At the vdW-DF-cx level, a neutral In-on-Te antisite (next to 2 In, 1 La and 3 Sr) in Sr2LaInTe4 (P2/m) (32-atom cell, from the pure elements) (remark: doubtful: it includes the strain energy of another functional's geometry) shows an E_f of 3.58 eV.
According to MACE-MPA-0 (machine-learned potential), the (110) surface of CaNbRh2 (P4/mmm) (6.7 Å film) has a surface energy γ of 1.13 J m-2.
At the DFT (r2SCAN) level, a neutral Ru vacancy defect (Vac_Ru) in tetragonal Ru2 Sn1 Zr1 (P4/mmm, #123) (32-atom cell) shows a mean outward displacement of first-shell atoms from the defect site of -0.050 Å and a largest displacement magnitude among host-lattice atoms of 0.058 Å.
At the PBEsol+DMFT level, a neutral Ba vacancy defect (Vac_Ba) (8-fold site) in tetragonal Ba2 O5 Ti2 (P4/mmm, #123) (36-atom cell) shows a largest screened d-shell local moment in the paramagnetic phase of 0.231 Bohr magnetons and a largest instantaneous d-electron local moment of 1.291 Bohr magnetons.
According to hybrid DFT (HSE06), tetragonal Al1 Au2 Ba1 Ga1(100) surface (P4/nmm, #129) (6.9 Å film) (remark: doubtful) has a DOS near EF (about ±0.2 eV) of 0.483 states/eV per atom.
At the MACE-MPA-0 (machine-learned potential) level, Cr substituting for Mo in Ta3Mo2Rh (P4/mmm) (1 in 8) shows a substitution energy of 0.48 eV.
According to DFT (r2SCAN), orthorhombic Hf1 Ta5 W6(001) surface (Immm, #71) (20.5 Å film) has a mean nearest-neighbour distance of 2.770 Å, a film thickness (nucleus to nucleus) of 18.27 Å and a shortest nearest-neighbor distance of 2.736 Å.
At the DFT-PBEsol level, tetragonal Ag3 Ba1 Y2(110) surface (P4/mmm, #123) (5.2 Å film) shows a surface energy γ of 0.83 J m-2.
According to optPBE-vdW, In-site Sc (Sc_In) in tetragonal Al2 B1 In1 N4 (P-42m, #111) (1 in 8) (remark: doubtful: it includes the strain energy of another functional's geometry) has a substitution energy of -3.29 eV.
According to DFT-PBEsol, orthorhombic Bi1 In3 Te4 (Pmmn, #59) has a unit cell dimension a of 6.252 Å, a b-axis lattice constant of 12.49 Å and a lattice parameter c of 6.252 Å.
At the r²SCAN+rVV10 level, a neutral Mo vacancy defect (Vac_Mo) in tetragonal Ge1 La2 Mo1 O8 (I-4, #82) (48-atom cell, from the pure elements) shows an E_f of 17.43 eV.
According to DFT (r2SCAN), Zn-site Al (Al_Zn) in tetragonal La1 Pt2 Si1 Zn1 (P4/nmm, #129) (25% Al) has a DOS near EF (about ±0.4 eV) of 0.648 states/eV per atom.
According to MACE-MPA-0 (machine-learned potential), V6Mo (R-3) has a modulus of rigidity (Hill average) of 37.58 GPa, a polycrystalline Young's modulus (Hill) of 105.9 GPa, a C11 of 239.2 GPa, a C12 of 167.0 GPa, a C13 of 172.1 GPa and a C33 of 235.9 GPa.
According to DFT-PBEsol, Te substituting for As (site 4 of 4) in Ga5Al2As4Sb3 (Cm) (1 in 12) (remark: doubtful) has a substitution energy of 0.57 eV.
According to WC, Ti-site W (W_Ti) (site 1 of 2) in D024 TiPt3 (P63/mmc, #194) (1 in 8) has a DOS near EF (about ±0.4 eV) of 0.609 states/eV per atom.
According to hybrid DFT (HSE06), orthorhombic Co2 Fe2 Ge1 Si1 (Pmn21, #31) has a calculated band gap of 0.00 eV.
At the BEEF-vdW level, a sheet of InBr3 (C2/m) (1 layer) shows an electron affinity χ of 4.91 eV.
At the HISS level, monoclinic Ge1 S1 Sn1 Te1 (Pm, #6) shows a me* of 0.30 m_0.
At the hybrid DFT (HSE06) level, Mo-site W (W_Mo) in tetragonal Mo1 Pd1 Ta2 (P4/mmm, #123) (1 in 8) shows a DOS near EF (about ±0.4 eV) of 0.649 states/eV per atom.
According to PET-MAD-S 1.6 (machine-learned potential), Cu-site Al (Al_Cu) in orthorhombic Cu1 O3 Sr2 (Immm, #71) (1 in 5) has a substitution energy of -3.72 eV.
At the DFT-PBEsol level, hexagonal As1 Mo1 (P-6m2, #187) shows a cell volume per atom of 15.8 A^3/atom.
According to DFT (r2SCAN), orthorhombic Bi1 Eu2 Sb2 (Immm, #71) has a DOS near EF (about ±0.4 eV) of 2.373 states/eV per atom, an electron spin polarization in an energy window around EF of 86.32 % and a maximum spin magnetic moment on a single atom of 6.471 Bohr magnetons.
At the DFT-PBEsol level, cubic Ag1 S2(001) surface (Pa-3, #205) (6.1 Å film) shows a workfunction of 5.22 eV.
At the hybrid DFT (HSE06) level, trigonal Ba2 O2 Se1 Te1 Zn2(11-20) surface (P3m1, #156) (4.2 Å film) shows an electron affinity χ of 1.55 eV.